| Crystal | Symmetry | Functional | Magnetic moment [μ_B/atom] |
|---|---|---|---|
| PtZn₄Co₄ | Cm, No. 8 | PBEsol | 0.6 |